Calculated properties

Ba₃P₂Se₈ (space group No. 166) / r²SCAN+D3(BJ)-ATM / electron effective mass 0.25 m₀
AgCaCoH₆ (space group No. 216) / GW (G₀W₀@HSE06) / calculated E_gap 4.05 eV
GaSbO3 (space group R3m) / LMBJ / electron effective mass 0.58 m₀
B₂LuRhRu₂ (space group No. 65) / revTPSS / DOS within ~0.2 eV of EF 0.517 states/eV per atom
AlGaMg (space group No. 74) / r²SCAN+SOC / DOS within ~0.2 eV of EF 0.338 states/eV per atom
AlNiSc₂ (space group No. 123), constrained to the Sc₂NiIn lattice / GGA-PBEsol / DOS within ~0.2 eV of EF 0.664 states/eV per atom
In4PSb3 (space group P3m1) / GGA-PBEsol / min. optical phonon freq. at Γ (imag. as negative) 26.90 cm^-1
LaMgPd₂ (space group No. 166) / DFT-LDA / atomic volume 20.4 A^3/atom
Ag₂AuBaPt (space group No. 107) / HSE06 hybrid DFT / atomic volume 23.6 A^3/atom
stannite Ag₂CdS₄Sn / GGA-PBEsol / atomic volume 23.8 A^3/atom
Ga₄InP₃Sb₂ (space group No. 8) / GGA-PBEsol / HV (empirical estimate) 5.784 GPa / polycrystalline P-wave velocity 4.818 km/s / aggregate shear-wave velocity VS 2.765 km/s / Debye temperature (elastic) 316.1 K
Cu₂Ti₃ (space group No. 139) / BLYP / E_form -0.09 eV/atom
As₃Be₂PSn₂ (space group No. 5), ε_biax = +3% in the (001) plane, all other strains zero / r2SCAN meta-GGA (remark: without LO-TO splitting) / highest-frequency Γ mode without LO–TO splitting 478 cm^-1
Co₃PdRh (space group No. 65) / BEEF-vdW (remark: doubtful: it includes the strain energy of another functional's geometry) / energy of mixing ΔE_mix (reference states: Rh₂Co₃ and Pd₂Co₃, both in space group I4/mmm) 24.45 meV/atom
BiPSb₂Se₄Te₂ (space group No. 8) / rVV10 / atomic volume 29.9 A^3/atom
CaCuFTe (space group No. 129), +1.5% equibiaxial strain in (001) / r2SCAN meta-GGA / min. optical phonon freq. at Γ (imag. as negative) 21.09 cm^-1
Li₃S₄Sb (space group No. 215) / r2SCAN meta-GGA / min. optical phonon freq. at Γ (imag. as negative) 125.9 cm^-1 / mean clamped-ion dielectric constant 4.171 / directionally averaged long-wavelength refractive index 2.042 / optical birefringence (extraordinary minus ordinary) 0.000
Ba₂O₈SrV₂ (space group No. 166) / PET-OMat-S+D3(BJ) (machine-learned potential) / polycrystalline shear modulus in the Voigt-Reuss-Hill approximation 32.21 GPa / E_VRH 84.74 GPa / elastic modulus C11 107.4 GPa / elastic modulus C12 48.19 GPa / elastic modulus C13 56.59 GPa / elastic modulus C33 170.6 GPa
AlCuSe₄Sn (space group No. 82) / r2SCAN meta-GGA / min. optical phonon freq. at Γ (imag. as negative) 67.02 cm^-1
LaPdSi (space group No. 109), uniaxial strain ∥ [110]: +2.25%, transverse dimensions constant / r2SCAN meta-GGA (remark: without LO-TO splitting) / highest-frequency Γ mode without LO–TO splitting 293 cm^-1
B₂InMo₄P (space group No. 187) / GGA-PBEsol / E_form -0.34 eV/atom
CdO₄Sc₂ (space group No. 111) / GGA-PBEsol / hole effective mass (harmonic mean over directions) 1.889 m₀ / polycrystalline shear modulus in the Voigt-Reuss-Hill approximation 21.89 GPa / E_VRH 59.94 GPa / elastic modulus C11 98.86 GPa / elastic modulus C12 82.10 GPa
MnPd₅ (space group No. 65) / HSE06 hybrid DFT / min. optical phonon freq. at Γ (imag. as negative) 119.0 cm^-1
AlMgPt₂Sr (space group No. 119), constrained to the CaMgPt₂Al lattice / optPBE-vdW / min. optical phonon freq. at Γ (imag. as negative) 95.90 cm^-1
Ca2PtAu (space group P4/mmm) / r2SCAN meta-GGA (remark: doubtful: the k-mesh, or the interpolation on it, may be too coarse) / lattice parameter a 3.544 angstrom / unit-cell edge length c 7.075 angstrom
BiGaO3 (space group Pcca), +2.4% uniaxial strain along [001] / GGA-PBEsol / atomic volume 14.0 A^3/atom
HgMgS₂ (space group No. 166), under 6 GPa / vdW-DF-C09 / atomic volume 21.3 A^3/atom
Si7Ge (space group I-42m) / r2SCAN meta-GGA / Debye temperature (elastic) 599.8 K
rock-salt PbSe (space group Fm-3m), +2.25% shear strain between [110] and [001] / GW (G₀W₀@HSE06) / calculated direct gap Eg,dir 0.931 eV; vs expt.: unstrained PbSe (rocksalt, Fm-3m): smallest direct gap = 0.29 eV (300 K)
SSe₅Sn₃ (space group No. 146) / DFT-LDA / atomic volume 24.2 A^3/atom
CuGaO₂ (space group No. 122) / rev-vdW-DF2 / DOS within ~0.2 eV of EF 0.560 states/eV per atom
AlCaIr₂Nb (space group No. 119) / PET-OMat-S (machine-learned potential) (remark: without LO-TO splitting) / highest-frequency Γ mode without LO–TO splitting 314 cm^-1